First-principles data

crystal, case, functional, remark, result
formation of CH3* and OH* from CH3OH* on rhodium (111) precovered with CH2CHCH2 at an areal density of 3.0 × 10¹⁴ cm⁻², 1.01 nm² cell, harmonic transition-state theory on r²SCAN+rVV10//rev-vdW-DF2, "the same calculation in rev-vdW-DF2 missed its lab check on clean surfaces' barriers; a lower path, on which other bonds change too, may exist; the slab's lower magnetic state isn't used", "log10 of the forward rate constant in s⁻¹ (200 °C) -8.7; log10 of the forward rate constant in s⁻¹ (300 °C) -5.2; log10 of the forward rate constant in s⁻¹ (400 °C) -2.6; log10 of the backward rate constant in s⁻¹ (300 °C, per site at unit coverages) -7.6; log10 of the reaction probability per collision from the gas (300 °C, if the layer doesn't block it) -15.3"
N on O's site with added H near the interface of amorphous HfO2 on amorphous InGaZn4O7, 2.7 Å into the amorphous InGaZn4O7 from interface 1, DFT-HSE06, one site in one model; one charge is only metastable; the passivant doesn't stay bonded at the defect; includes a wider rearrangement of the stack; an unsure charge correction; its depth differs with its charge; this method missed its lab check, transition level above valence band of amorphous InGaZn4O7 (+4/+3) 4.18 eV